Computed values

| compound | space group | theory | ρ$_{calc}$ [g/cc] | average nearest-neighbor distance ⟨d$_{NN}$⟩ [Å] | a-axis length [Å] | mean Ga–neighbor distance (8 nearest neighbors) [Å] |
|---|---|---|---|---|---|---|
| cubic ScAgCuGa | No. 216 | DFT-r2SCAN | 7.396 | 2.753 | 6.357 | 2.753 |